compound	system	method	remark	sole stable charge state within the GaAs band gap [e]
normal As-As bond close to the interface between Al2O3 and the As-terminated GaAs(001) surface	1.0 Å into the GaAs from interface 1, the upper As-terminated (001) face of GaAs against Al2O3, at a site bonded to 1 As + 2 Ga	HISS	one site in one model; shallow levels aren't counted	0.00